With ωB97M-V/SMD//B3LYP-D4, we obtain for aqueous-phase scission of the silicon–oxygen bond in Si(OSiH3)F2-OSiH3 (a molecular model for SiO2) by H3PO4 (no extra explicit H2O, [etchant] = 1 M, alternative associative pathway, not the lowest found) (remark: this method missed its lab check) a Gibbs energy of activation at 25 °C taken as the largest increase from the reactants or any preceding minimum of 63.7 kJ mol⁻¹.
With PBE0-D3(BJ)/SMD//B3LYP-D4, we obtain for acidic Si–O hydrolysis (cluster: Si(OSiH3)(OH)2-OSiH3, model for: SiO2, etchant: aq. H3O⁺) (associative alternative to the lowest reaction path identified, at 1 M etchant with 6 more explicit waters) (remark: this method missed its lab check; probably too high, as the hydronium must stay beside the bond) a Gibbs energy of activation at 25 °C taken as the largest increase from the reactants or any preceding minimum of 81.6 kJ mol⁻¹.
With PBE0-D3(BJ)/SMD//B3LYP-D4, we obtain for H3O⁺-promoted acid hydrolysis of the B–O bond of the B(OH)2–OSi(OH)3 cluster in water (model of borosilicate glass) (extra explicit waters: 2, etchant: 1 M, mechanism: associative) (remark: this method missed its lab check; probably too high, as the hydronium must stay beside the bond) a Gibbs energy of activation at 25 °C taken as the largest increase from the reactants or any preceding minimum of 62.5 kJ mol⁻¹ and a per-bond log10 TST rate (rate in s⁻¹) for 1 M etchant at T = 25 °C of 1.8.
Calculations on the aqueous cleavage of the Si-O bond of SiF3-OSO2OH (a cluster model of SiO2 in sulfuric acid) by F⁻ (explicit solvation by 3 further H2O, 1 mol/L etchant, second pathway other than the lowest identified, proceeding associatively) with LC-ωPBE-D3(BJ)/SMD//B3LYP-D4 (remark: this method missed its lab check) yield a Gibbs energy of activation at 25 °C taken as the largest increase from the reactants or any preceding minimum of 25.3 kJ mol⁻¹.